Simulation summary

A Pb_{Bi} center in orthorhombic calcium bismuth tantalate was studied in r2SCAN with HSE06 band edges, where its (+/-) defect level above the top of the valence band equals 1.28 eV and its (+/-) defect level below the bottom of the conduction band equals 2.97 eV.
A V_{Pd} center in Rb₂Pd₃Se₄ in Fddd (8a site at (0.12, 0.12, 0.12)) was studied in r2SCAN+rVV10 with HSE06 band edges, where its (+/0) defect level above the top of the valence band equals 0.31 eV, its (+/0) defect level below the bottom of the conduction band equals 1.32 eV, its (0/-) defect level above the top of the valence band equals 0.79 eV, its (0/-) defect level below the bottom of the conduction band equals 0.84 eV, its (-/2-) defect level above the top of the valence band equals 1.24 eV and its (-/2-) defect level below the bottom of the conduction band equals 0.39 eV.
Within DFT (r2SCAN), the Hᵢ–Sr_{Hf} pair in polar orthorhombic hafnia in Pca2₁ (remark: the host may rearrange around Sr_Hf–H_i(+1)) is found to have a (+/-) defect level above the top of the valence band of 0.23 eV.
A V_{As} center in aluminum arsenide was studied in DFT (r2SCAN), where its (3+/+) defect level above the top of the valence band equals 0.07 eV and its (+/-) defect level above the top of the valence band equals 1.13 eV.